compound & space group & system & functional & remark & result \\
\hline
wurtzite AlN & P63mc & boron–beryllium defect pair (BAl–BeAl) & PBE0 & - & transition level above valence band (0/-1) 1.89 eV \\
RuLaSi2 & P21/m & Si_i migration, path: the easiest that leads in all three directions & r²SCAN on a learned potential's paths & - & migration barrier in all three directions 1.61 eV \\
Ga2Fe6B & P-62m & (11-20) face, Fe termination above 2 Fe and Ga2B & DFT-r2SCAN & - & work function 4.54 eV \\
CdBeGe2As4 & I-4 & (001) face, half a plane of As termination above CdGe, from the bulk band edges & DFT-HSE06 & - & ionization energy 5.24 eV \\
AgSrP & P63/mmc & hydrogen in an interstitial position (H_i), at the allowed chemical potentials that minimize its formation energy & r²SCAN with HSE06 band edges & further charges may be stable & formation energy with Fermi level at valence band top (charge +1) 1.33 eV; formation energy with Fermi level at valence band top (charge -1) 1.43 eV \\
MgCdZn2Se4 & I-42m & Cd vacancy & r²SCAN+rVV10 with HSE06 band edges & further charges may be stable & emission width at 300 K (electron capture at charge -1) 0.39 eV \\
HfCoF6 & R-3m & (01-12) face, half a plane of F termination above CoHfF4 & r²SCAN+U & - & outer atoms move out from slab middle (F) 0.02 Å \\
Ni3Ta2S8 & Pbam & substitutional molybdenum impurity at the tantalum site (MoTa) & r²SCAN with HSE06 band edges & further charges may be stable & unpaired electrons (charge +1) 0.00; unpaired electrons (charge 0) 1 \\
K2SrCuN6O12 & Fmmm & (100) face, half a plane of K2O4 termination above N & DFT-r2SCAN & - & outer atoms move out from slab middle (K) -0.37 Å; outer atoms move out from slab middle (O) -0.01 Å \\
ordered Mg0.75Zn0.25O & Pm-3m & substitutional nitrogen impurity at the oxygen site (NO), 3d site at (0.5, 0, 0), at the chemical potential limit giving the lowest defect formation energy & r²SCAN with HSE06 band edges & - & formation energy with Fermi level in mid gap 2.55 eV \\
LuNb0.9Ta0.1O4 & C2/c & random solid solution & DFT-r2SCAN & - & volume 11.8 Å³/atom \\
MgAl2S4 & R-3m & interstitial H, in the growth that favours it most & r²SCAN+rVV10 with HSE06 band edges & - & formation energy with Fermi level in mid gap 1.35 eV \\